crystal  space group  system  functional  remark  result
CsCuBi2S4  P21/m  Te substituting for S (next to 4 Bi), 1 in 16  HSE  -  average distance from the dopant site to its 4 nearest neighbors 3.104 angstrom
H6PNO4  I-42d  C substituting for N, 1 in 4  r²SCAN  -  average distance from the dopant site to its 4 nearest neighbors 1.086 angstrom; volume change per atom 8.320 %
GdCuOSe  P4/nmm  I on the Se site (ISe), sublattice concentration 1/8  GGA-PBEsol  -  average distance from the dopant site to its 4 nearest neighbors 3.154 angstrom; volume change per atom 4.859 %
scheelite-type YVO4  I41/a  Ni substituting for V, 25% Ni  HSE  doubtful: the cells may be in different spin or electronic states, so their differences needn't come from the stated change  average distance from the dopant site to its 4 nearest neighbors 1.789 angstrom; volume change per atom 1.176 %
Li$_{7}$TaO$_{6}$  R3  Si on the Li site (SiLi) (site 3 of 3), x_Si = 3.57%  HSE  doubtful: a label or description may not fit the structure that was computed  average distance from the dopant site to its 4 nearest neighbors 1.912 angstrom
Ge$_{5}$C  P-3m1  In on the Ge site (InGe) (site 4 of 5), sublattice concentration 1/40  r²SCAN  doubtful: the k-mesh, or the interpolation on it, may be too coarse  average distance from the dopant site to its 4 nearest neighbors 2.549 angstrom
Ba$_{2}$Mg$_{3}$AlGe$_{4}$  P-4m2  As on the Ge site (AsGe) (site 1 of 3), x_As = 12.5%  r²SCAN  doubtful: the k-mesh, or the interpolation on it, may be too coarse  average distance from the dopant site to its 4 nearest neighbors 2.715 angstrom
B$_{7}$N$_{4}$P$_{3}$  Imm2  Si on the B site (SiB) (site 5 of 7), x_Si = 14.3%  r²SCAN  -  average distance from the dopant site to its 4 nearest neighbors 2.584 angstrom; volume change per atom 12.40 %